At the PBEsol ΔSCF on r2SCAN+rVV10 geometries level, a surface Ni atom (bonded to 4 Si, and to Cl and Mo of the adsorbate; 0.3 Å above the adsorbate-free surface's top heavy atom) beside intact adsorbed MoOCl4 on clean (010)-oriented NiSi surface (Pnma convention, b shorter than a and c) (coverage 0.89 × 10¹⁴ cm⁻²) (remark: its lab check passed, but had no case like this; the thin slab distorts; the surface is metastable, as it has a lower form; at best metastable, as a reacted form is lower) shows a nickel 2p3/2 core-electron binding energy shift (ΔCEBE) from the same level in the substrate of -0.73 eV.